Calculated properties

[HSE06-D3(BJ)//r2SCAN+rVV10 with a CCSD(T) cluster correction] diamond(100)-(2×1), with one H on each dimer atom, etch step (*C)2(*CH)CH + NF2(g) → (*C)2(*CH)C• + NHF2(g) (NF2• taking H), 1.01 nm² supercell (remark: not checked against measurements; the product is barely a minimum): adsorbed product complex energy with respect to the isolated reactants = 1.02 eV, desorption energy E_des of the volatile product = 0.32 eV
[rev-vdW-DF2] Al(C2H5)3I* → Al(C2H5)2I* + C2H5* on the Al/Cu-terminated θ-CuAl2(101) surface (remark: this method puts whole depositions too far uphill; a bond is so stretched that an adsorbate may be little more than its pieces): ΔE_rxn (species adsorbed separately) = -0.80 eV
[RPBE//r2SCAN+rVV10] (110)-oriented germanium in which every top surface atom carries one F atom, etch step (*Ge)GeF3 + *Ge-F → *Ge + *Ge + GeF4(g) (GeF4 leaving, with a neighbour's F; once the site has reacted with 2 F2), 1.36 nm² supercell (remark: r2SCAN+rVV10 missed its lab check on desorption; may include the relief of strain in an etched pit; other bonds change too): reaction energy to separated products = -1.31 eV
[r2SCAN+rVV10] AlN(10-10) with each topmost Al capped by one NH2 and each topmost N by one H, etch step *Al + *NH + HCl(g) + H2O(g) → *Al-Cl + *NH-H + H2O(g) (HCl splitting its H-Cl bond over Al and NH, with H2O as the proton's relay), 0.93 nm² supercell (remark: not checked against measurements): E(separated products) − E(separated reactants) = 1.54 eV
[r2SCAN+rVV10] Si(111) with a full layer of Br, one on each top Si atom, etch step (*Si)3SiBr + F(g) → Si-F-Si, with the radical bridging the two atoms whose bond has parted (F• breaking the Si-Si back bond), surface unit cell of 1.15 nm² (remark: not checked against measurements; its electronic state is in doubt): reaction energy from the separated reactants to the product = -2.32 eV
[r2SCAN+rVV10//rev-vdW-DF2] reaction Ru(CO)5* + O* → Ru(CO)4* + CO2* on the Ru(0001) surface (remark: this method puts whole depositions too far uphill; a ligand is bound by another atom than usual): ΔE_rxn (species adsorbed separately) = 1.27 eV
[RPBE//rev-vdW-DF2] elementary step NH* + O* → OH* + N* on HfN(100) with mixed Hf/N termination (remark: not checked against measurements): ΔE_rxn (species adsorbed separately) = 1.07 eV
[rev-vdW-DF2//r2SCAN+rVV10] (01-12) surface of InF3, ligand transfer F* + BCl3 → Cl* + BFCl2, which hands Cl to a top In atom (originally bonded to 6 F; already with 2 Cl in place of as many F), surface unit cell of 1.17 nm² (remark: not checked against measurements; other bonds change too): final-state energy before desorption, relative to the separated reactants = -1.09 eV
[r2SCAN+rVV10] Si0.5Ge0.5(100)-(2×1), with one H on each dimer atom, etch step H(g) → H (on the site's neighbour Si), with none of the surface's bonds parted (the first reaction of H• near the Si-Si back bond of (*Si)2SiH2; once the site has reacted with 1 H2), near the site: one Si that starts bonded to Si at 2.35, Si at 2.36, Si at 2.39 and Ge at 2.41 Å, 1.22 nm² cell (remark: not checked against measurements; one random arrangement of the alloy): reaction energy from separated reactants to product = -0.80 eV
[r2SCAN+rVV10//rev-vdW-DF2] bond-breaking step that turns adsorbed CH3CNCH2 into adsorbed CH3CNCH plus hydrogen adatom on Co/Si-terminated CoSi2(110) (remark: not checked against measurements): ΔE_rxn (species adsorbed separately) = 0.16 eV
[rev-vdW-DF2//r2SCAN+rVV10] (0001) surface of LaF3, ligand transfer F* + AlCl(CH3)2 → Cl* + AlF(CH3)2, which hands Cl to a top La atom (originally bonded to 9 F; already with 1 Cl in place of as many F), surface unit cell of 1.33 nm² (remark: not checked against measurements; other bonds change too; the ligand ends on another atom): E_rxn, isolated reactants to isolated products = -0.33 eV
[r2SCAN+rVV10] MgSiO3 with an amorphous structure, reaction Mg-O + NH3 → Mg-NH2 + H-O of one molecule with one Mg-O bond, typical-bond average, N = 3 (remark: this method missed its lab check on reaction energies; a learned potential made the glass; the search is unsure in glasses with a metal; at some sites the attacked bond doesn't fully break): reaction energy ΔE referenced to the isolated molecule and the bare glass, negative if favorable = 1.56 eV
[rev-vdW-DF2 on r2SCAN+rVV10 geometries] Ta2O5 with an amorphous structure, reaction Ta-O + HCl → Ta-Cl + H-O of one molecule with one Ta-O bond, one scissile bond of 2.01 Å selected for a low-lying transition state, with 5 O around the target Ta and 3 Ta around the leaving O, whose other bonds are at 100° and 141° to it (remark: the same calculation in r2SCAN+rVV10 missed its lab check on reaction energies; a learned potential made the glass; the search is unsure in glasses with a metal; the attacked bond doesn't fully break): reaction energy ΔE referenced to the isolated molecule and the bare glass, negative if favorable = 0.23 eV
[r2SCAN+rVV10//rev-vdW-DF2] elementary step Si2H6* → 2 SiH3* on a tetragonal WSi2(112) slab with Si termination and 12.9 O/nm² preadsorbed, 1.24 nm² surface supercell (remark: not checked against measurements; the surface itself rearranges; may include a further rebuilding of the surface): ΔE_rxn (species adsorbed separately) = 0.16 eV
[rev-vdW-DF2] the reaction N2H4* → NH2NH* + H* on Ir(211) precovered with 1.6 acac per nm², 1.82 nm² cell, acac: acetylacetonate (remark: not checked against measurements; the layer rearranges into a higher form than its reference, and a lower one may exist; the layer has a lower arrangement that the search missed; the search may have missed a lower arrangement of the layer): ΔE_rxn (species adsorbed separately) = -0.30 eV
[HSE06-D3(BJ)//r2SCAN+rVV10] hydroxylated α-Al2O3(0001), with 15.3 bridging OH per nm², reaction O-H* + (O)2Ta(NMe2)3* → (O)3Ta(NMe2)2* + HNMe2 (later ligand exchange; following O-H* + Ta(NMe2)5 → O-Ta(NMe2)4* + HNMe2 and then O-H* + O-Ta(NMe2)4* → (O)2Ta(NMe2)3* + HNMe2; the grafted Ta is bonded to two O and one OH of the surface), 1.37 nm² cell (remark: not checked against measurements): reaction energy to the separated products = 1.94 eV, E_rxn to the separated products, at the best site found = -0.22 eV, reaction energy to the bound products, pre-desorption = 0.43 eV, volatile by-product desorption energy = 1.52 eV